crystal  symmetry  case  method  remark  result
CaPdGa  P21/c, monoclinic  -  rev-vdW-DF2  -  N(E) within ~0.4 eV of E_F 0.421 states/eV per atom
Pb5ZnSe6  C2/m, monoclinic  uniaxially strained by +3% along [001], zero transverse strain  vdW-DF2  doubtful  CBM effective mass 0.20 m0
ordered In0.6Al0.4As0.4Sb0.6  R3m, rhombohedral  -1% (0001) biaxial strain  r2SCAN  -  volume 29.6 Å³/atom
Ca8Sn3GeP8  P1  -  r²SCANh  -  computed minimum vertical band gap 1.423 eV
FeCo6Ga3  P21/m, monoclinic  uniaxial strain ε = -1.5% along [100]  PBEsol  -  volume 11.2 Å³/atom
CdI2-type SnSe2  -  -  MS-PBEl  -  harmonic mean of the directional hole effective masses 0.447 m0
NbWMo  C2/m, monoclinic  -  OFR2  doubtful: the average over energy may be far from the value at the Fermi level itself, and can even change the other way  N(E) within ~0.2 eV of E_F 0.493 states/eV per atom
Ir2Ta  Pnma, orthorhombic  -  r2SCAN  -  Debye temperature from elastic constants 370.5 K
YFe2Al2  I4/mmm, tetragonal  ferromagnetic configuration  r2SCAN  -  magnetic moment 0.77 μ_B/atom
Al3BN4  P-6m2, hexagonal  -  PET-OMAD-S (machine-learned potential)  -  volume 9.0 Å³/atom
In2GaBSb4  I-42m, tetragonal  -  PET-OMAD-S (machine-learned potential)  -  elastic stiffness constant C44 34.83 GPa; Voigt-Reuss-Hill Poisson ratio ν_VRH 0.295; Vickers hardness H_V from an empirical formula 3.853 GPa; polycrystalline longitudinal elastic wave velocity v_l 3.864 km s⁻¹; polycrystalline shear wave velocity 2.085 km s⁻¹; Debye temperature from elastic constants 227.7 K
BaPdCl6  R-3m, rhombohedral  -  M05-2X  doubtful: the run may have ended in a false, metastable or unconverged electronic or spin state  computed minimum vertical band gap 4.386 eV
Sr3Sb2O8  R-3m  +2% biaxial strain in the (0001) plane, other dimensions held  PBEsol  -  strain energy 5.153 meV atom⁻¹; average of the two in-plane principal stresses (tension taken as positive) 2.813 GPa
NiPd3Au3Al  C222, orthorhombic  -  SevenNet-0 (machine-learned potential)  doubtful: it relaxed to a cell whose proportions differ from the given one's by over 8%  G_VRH 25.65 GPa; isotropic Young's modulus in the Voigt–Reuss–Hill (VRH) scheme 72.90 GPa; highest phonon frequency at q = 0 for the cell used in the calculation 249.6 cm⁻¹; ΔE vs. C2/c order -9.213 meV atom⁻¹; Voigt-Reuss-Hill Poisson ratio ν_VRH 0.421; polycrystalline longitudinal elastic wave velocity v_l 3.777 km s⁻¹
MnPtCoAl  F-43m, cubic  -  r²SCAN+rVV10  -  volume 13.1 Å³/atom
HfNbSiGe  P21/m, monoclinic  -  PET-OMat-S (machine-learned potential)  -  bulk modulus 148 GPa
BaMgSeSO8  R3  at 10 GPa  PBEsol  -  computed bandgap 4.27 eV
MoRu3Ni2  Amm2, orthorhombic  uniaxial strain ε = -1% along [100]  r2SCAN  -  N(E) within ~0.2 eV of E_F 0.992 states/eV per atom; strain energy 1.733 meV atom⁻¹; applied uniaxial stress (σ > 0 for tension) -4.198 GPa
KPrS2  R-3m, rhombohedral  -  PBEsol  -  degree of spin polarisation around E_F 100 %; maximum site-projected spin moment 1.904 Bohr magnetons
ordered Sr2InZn3Sn1.5Ge2.5  Fmm2, orthorhombic  -1.5% (001) biaxial strain  HISS  doubtful  N(E) within ~0.4 eV of E_F 0.123 states/eV per atom
FeTe  Fm-3m, cubic  in the GaTe lattice  WC  -  computed bandgap 0.00 eV
VPtSe2Te2  P3m1, trigonal  -  rev-vdW-DF2  -  computed bandgap 0.00 eV
ordered GeS1.5Te0.5  -  isolated sheet, biaxial strain ε_∥ = +1.6%  r2SCAN  -  average distance from each atom to its closest neighbor 2.478 Å; vertical distance between the top and bottom atoms 3.762 Å; shortest bond length from Te to its first coordination sphere 2.762 Å; distance from Te to its farthest first-shell neighbor 2.833 Å
Ti4MoCu3  P4/mmm, tetragonal  -  PBEsol+SOC  -  N(E) within ~0.2 eV of E_F 1.012 states/eV per atom; maximum site-projected spin moment 0.644 Bohr magnetons; largest magnitude of the atomic orbital moment μ_L 0.006 Bohr magnetons